## Au2Hf3PtZn3 (No. 189)
r2SCAN results
ΔHf: -0.58 eV/atom